Computed values

When a Mo atom occupying a Sn lattice site (Mo_{Sn}) in Sn2TiO4 [#135] (1 in 8) is calculated with r²SCAN, the net spin moment of the cell is 4 μB.

We ran MS0 on ferrous tantalate [#12] (remark: doubtful: it includes the strain energy of another functional's geometry) and found that its energy of formation is -2.56 eV/atom.